| Compound | Space group | Functional | Cohesive energy with spin-orbit coupling [eV/atom] |
|---|---|---|---|
| LaHfNbO6 | P-31c | DFT-r2SCAN | 7.18 |
| RbKPt2O4 | Amm2 | DFT-r2SCAN | 3.96 |
| NbIrCuAl | F-43m | DFT-r2SCAN | 5.60 |
| La6CoPt2 | P21/c | DFT-r2SCAN | 4.81 |
| YHf3F15 | P-1 | DFT-r2SCAN | 6.02 |
| Rh4IrCu | C2/m | DFT-r2SCAN | 5.19 |
| TaNbO5 | P21/c | DFT-r2SCAN | 6.91 |
| Y5CuW8O32 | C2 | DFT-r2SCAN | 6.58 |
| C26H32Cl4N4O2Pt | P-1 | r²SCAN+rVV10 | 4.65 |
| LaTaN2S | P4mm | DFT-r2SCAN | 6.46 |
| RbTaV2O8 | Pnma | DFT-r2SCAN | 6.08 |
| CuOsF6 | R-3 | DFT-r2SCAN | 4.00 |
| C12H9ClN4Pt | C2/c | r²SCAN+rVV10 | 5.14 |
| K3Ca2PtO6 | C2/m | DFT-r2SCAN | 4.31 |
| K2MgPt2O6 | C2/m | DFT-r2SCAN | 4.29 |
| CaMg2WO6 | R3 | DFT-r2SCAN | 5.84 |
| C20H16Cl2N4O8Pt | P-1 | r²SCAN+rVV10 | 4.79 |
| Li6HfTi2N6 | P-3 | DFT-r2SCAN | 4.83 |
| Ca2ZnWO6 | C2/m | DFT-r2SCAN | 5.71 |
| C3H13Cl2N3OPt | P-1 | r²SCAN+rVV10 | 3.87 |
| CaTi2WO8 | C2/m | DFT-r2SCAN | 6.45 |
| MnPtS4 | C2/m | r²SCAN+rVV10 | 4.14 |
| W(BO3)2 | C2/m | r²SCAN+rVV10 | 6.53 |
| Mn2IrS6 | P-1 | r²SCAN+rVV10 | 4.21 |
| PtP2S6 | R3 | r²SCAN+rVV10 | 3.74 |
| Na2TaCl6 | P21/c | r²SCAN+rVV10 | 3.81 |
| TiIrZnAl | F-43m | DFT-r2SCAN | 4.76 |
| CuHfNS | R-3m | DFT-r2SCAN | 5.68 |
| RbNaOsO4 | I-4 | DFT-r2SCAN | 4.45 |
| K2Pt(CN)4 | Pccn | DFT-r2SCAN | 5.40 |
| CuScW2O8 | P-1 | DFT-r2SCAN | 6.21 |
| LiTaSiO5 | P21/c | DFT-r2SCAN | 6.48 |